First-principles data

Task: estimate the PBEsol result for TiNb2Co8Al [Fmm2].
Answer: mean interatomic distance between niobium and its 12 nearest neighbouring atoms 2.560 Å

Task: estimate the PBEsol result for Ti2NbCo8Al [Fmmm, no. 69].
Answer: mean interatomic distance between niobium and its 12 nearest neighbouring atoms 2.561 Å

Q: What does PBEsol give for TiNbCo2Pt2Al2 [C222, no. 21]?
A: The mean interatomic distance between niobium and its 12 nearest neighbouring atoms is 2.701 Å.

Task: estimate the r²SCAN result for TaNb3Pt5 [Imm2].
Answer: mean interatomic distance between niobium and its 12 nearest neighbouring atoms 2.869 Å

Task: estimate the r²SCAN result for TaNbNi10 [P-1, no. 2].
Answer: mean interatomic distance between niobium and its 12 nearest neighbouring atoms 2.552 Å